Calculated properties

Task: estimate the LAK on r2SCAN geometries result for an O atom (neighbours Ga at 1.88 Å (which has 5 O), Zn at 1.88 Å (3 O), In at 2.13 Å (5 O); 2.53 Å from the defect) at an O vacancy holding two H (charge +1; as two H on metals; the missing O was bonded to 2 Ga and 2 Zn; nearest metals Ga at 1.8 Å, Zn at 2.1 Å, Ga at 2.7 Å, Zn at 3.0 Å and Zn at 3.6 Å) in a-InGaZnO4 at a low density of 5.24 g/cm³ (remark: a learned potential made the glass; the structure isn't a minimum in HSE06; this form is never the stable one in HSE06).
Answer: s contribution to the local spin moment in the PAW sphere 0.005 electrons and atomic p spin population (PAW sphere) 0.162 electrons